According to r2SCAN meta-GGA, nitrogen-site sulfur (SN) in ScAl7N8 (Cm) (alloy with ordered site occupancy, 2a crystallographic site with 4 adjacent aluminum atoms, 1.94 Å away on average) has a d_NN(S–Al) at q = 0 of 2.25 Å and a S displacement from the ideal lattice site, charge state 0 of 0.08 Å.